DFT results

1. isolated Pd_ad on pseudomorphic Pd_2ML/Mo(110): r²SCAN+rVV10 (remark: this method missed its lab check on metal adatoms; the adatom is partly embedded, or the surface buckles under it; probably depends on the cell's size; the added element's arrangement is assumed) adsorption energy from the free atom (negative if bound) -3.474 eV
2. a single Cr adatom on bare NiSi(010), in the setting Pnma, whose b is the shortest axis: rev-vdW-DF2 (remark: the same calculation in r2SCAN+rVV10 missed its lab check on metal adatoms; the adatom is metastable, as it's lower once it enters or rearranges the surface; the thin slab distorts; the surface is metastable, as it has a lower form) adsorption energy from the free atom (negative if bound) -3.819 eV
3. a single Au adatom on Si(111), with one Cl on each top Si atom: r²SCAN+rVV10 (remark: this method missed its lab check on metal adatoms; the adatom is metastable, as it's lower once it enters or rearranges the surface; may depend on the cell and k-mesh) adsorption energy from the free atom (negative if bound) -0.960 eV
4. single Co adatom on diamond(111):H with every top C atom bearing one H: r²SCAN+rVV10 (remark: this method missed its lab check on metal adatoms; it has partly or wholly broken a bond of the surface) adsorption energy from the free atom (negative if bound) -0.490 eV
5. one adsorbed Ni atom on an Rh(110) substrate: RPBE (remark: the same calculation in r2SCAN+rVV10 missed its lab check on metal adatoms) adsorption energy from the free atom (negative if bound) -3.855 eV
6. one adsorbed Pb atom on an Au(111) substrate: r²SCAN+rVV10 (remark: this method missed its lab check on metal adatoms) adsorption energy from the free atom (negative if bound) -3.487 eV
7. W/TiN(111) (Ti-terminated, clean), single adatom: rev-vdW-DF2 (remark: the same calculation in r2SCAN+rVV10 missed its lab check on metal adatoms; the program warned about an electronic state) adsorption energy from the free atom (negative if bound) -6.159 eV
8. single Au adatom on monolayer h-BN under 3% of biaxial tension: PBEsol (remark: the same calculation in r2SCAN+rVV10 missed its lab check on metal adatoms) adsorption energy from the free atom (negative if bound) -0.484 eV
9. isolated Ni adatom on strained Al(111) (in-plane ε_xx = ε_yy = −1.5%): PBEsol (remark: the same calculation in r2SCAN+rVV10 missed its lab check on metal adatoms) adsorption energy from the free atom (negative if bound) -4.629 eV
10. Cu/Pt(111) (single adatom, 1.5% biaxial tensile strain): r²SCAN+rVV10 (remark: this method missed its lab check on metal adatoms; the slab's magnetism may be an artefact) adsorption energy from the free atom (negative if bound) -3.761 eV
11. isolated Co adatom on strained Ir(111) (in-plane ε_xx = ε_yy = −3%): r²SCAN+rVV10 (remark: this method missed its lab check on metal adatoms) adsorption energy from the free atom (negative if bound) -3.941 eV
12. one adsorbed Ni atom on an Ag(110) substrate: r²SCAN+rVV10 (remark: this method missed its lab check on metal adatoms; the adatom is metastable, as it's lower once it enters or rearranges the surface) adsorption energy from the free atom (negative if bound) -3.284 eV
13. one adsorbed Mg atom on an Pd(100) substrate: r²SCAN+rVV10 (remark: this method missed its lab check on metal adatoms; the slab's magnetism may be an artefact) adsorption energy from the free atom (negative if bound) -3.404 eV
14. isolated lead adatom on the clean (0001) face of alpha-phase Al2O3: HSE06+D3(BJ)//r²SCAN+rVV10 (remark: the same calculation in r2SCAN+rVV10 missed its lab check on metal adatoms) adsorption energy from the free atom (negative if bound) -1.698 eV
15. one adsorbed Au atom on an Nb(100) substrate: PBEsol (remark: the same calculation in r2SCAN+rVV10 missed its lab check on metal adatoms) adsorption energy from the free atom (negative if bound) -4.630 eV
16. one adsorbed Ge atom on an W(211) substrate: RPBE (remark: not checked against measurements) adsorption energy from the free atom (negative if bound) -4.986 eV
17. a single V adatom on Cu(111): r²SCAN+rVV10 (remark: this method missed its lab check on metal adatoms) adsorption energy from the free atom (negative if bound) -2.980 eV
18. single H adatom on monolayer MoSe2: rev-vdW-DF2 (remark: not checked against measurements) adsorption energy from the free atom (negative if bound) -1.128 eV
19. a single W adatom on monolayer 1T-HfSe2: r²SCAN+rVV10 (remark: this method missed its lab check on metal adatoms) adsorption energy from the free atom (negative if bound) -4.053 eV
20. a single O adatom on Zr(0001): r²SCAN+rVV10 (remark: not checked against measurements; the slab's magnetism may be an artefact) adsorption energy from the free atom (negative if bound) -9.037 eV
21. single Nb adatom on θ-TaN(0001) carrying a complete NH layer on the next N sites: rev-vdW-DF2 (remark: the same calculation in r2SCAN+rVV10 missed its lab check on metal adatoms; the adatom is metastable, as it's lower once it enters or rearranges the surface; it has partly or wholly broken a bond of the surface; an idealized termination) adsorption energy from the free atom (negative if bound) -7.261 eV
22. H_1 on clean RuO2(110): RPBE (remark: not checked against measurements; the slab's magnetism may be an artefact) adsorption energy from the free atom (negative if bound) -3.237 eV
23. a single Bi adatom on Zn(0001): RPBE (remark: the same calculation in r2SCAN+rVV10 missed its lab check on metal adatoms) adsorption energy from the free atom (negative if bound) -1.612 eV
24. Sn_1 on clean AlN(10-10): PBEsol (remark: the same calculation in r2SCAN+rVV10 missed its lab check on metal adatoms) adsorption energy from the free atom (negative if bound) -3.002 eV
25. a single Bi adatom on bare RuAl(110): r²SCAN+rVV10 (remark: this method missed its lab check on metal adatoms; the program warned about an electronic state; the slab's magnetism may be an artefact) adsorption energy from the free atom (negative if bound) -3.869 eV
26. single S atom adsorbed on the pristine β-Si3N4(0001) surface: HSE06+D3(BJ)//r²SCAN+rVV10 (remark: not checked against measurements; the adatom is metastable, as it's lower once it enters or rearranges the surface; the surface is metastable, as it has a lower form) adsorption energy from the free atom (negative if bound) -3.867 eV